Formula & Space group & Theory & ΔH$_f$ [eV/atom] \\
\hline
MgV$_2$Ga$_4$ & No. 139 & GGA-PBE & -0.2 \\